DFT results

At the r²SCAN+rVV10 level, BaSe3(101) [P-421m] with a ScPt(110) [Pm-3m] overlayer shows a shortest film–substrate distance of 2.47 Å and an interface dipole barrier of -0.554 eV.
At the r²SCAN+rVV10 level, SrCaSi(001) [Pnma] with an Au(100) [Fm-3m] overlayer, coincidence cell 4 shows a shortest film–substrate distance of 2.43 Å and an interface dipole barrier of 2.88 eV.
According to r²SCAN+rVV10, the Cu6InGe (11-20) surface (P-6m2, hexagonal) has a specific surface energy of 1.46 J/m2.
At the r²SCAN+rVV10 with HSE06 band edges level, GaAs(110) [F-43m] on FeAs2(010) [Pnnm] shows a valence band step from FeAs2 to GaAs of 0.233 eV and a conduction band step from FeAs2 to GaAs of 0.215 eV.
According to HSE06 with r²SCAN's spin-orbit shift, the Bi2Te3/In2Se3-tet vdW heterojunction has a theoretical energy gap of In2Se3-tet of 1.50 eV.
According to r²SCAN+rVV10 with HSE06 band edges, the BN/WSSe vdW heterojunction (remark: this method failed a lab check: barrier for holes) has a valence band step from BN to WSSe of 1.49 eV.
According to HSE06+MBD-FI (on r²SCAN+rVV10's structures), TiTe5 (Cmcm, orthorhombic) (scheme: MBD-FI, parts: layers) has a HSE06+MBD-FI exfoliation energy of 16.1 meV/Å².
At the r²SCAN+rVV10 level, SrMg2N2(10-11) [P-3m1] with a Ta2N(11-2-1) [P-31m] overlayer shows a shortest film–substrate distance of 2.08 Å and an interface dipole barrier of 2.99 eV.
At the r²SCAN+rVV10 with HSE06 band edges level, Pd(001) on top of ZrSiO4(101) shows an n-SBH of 3.55 eV.
According to r²SCAN+rVV10 with HSE06 band edges, Co(0001) on top of SrHfO3(001) has an n-SBH of 2.12 eV.
According to r²SCAN+rVV10, B6As(0001) [R-3m] with an Ag(111) [Fm-3m] overlayer has a shortest film–substrate distance of 2.18 Å and an interface dipole barrier of -0.730 eV.
According to r²SCAN+rVV10, Ta4N5(001) [I4/m] with a TaN(100) [Fm-3m] overlayer has an ideal work of separation of 3.53 J/m2, a shortest film–substrate distance of 2.12 Å and a work function of TaN minus that of Ta4N5 of 0.364 eV.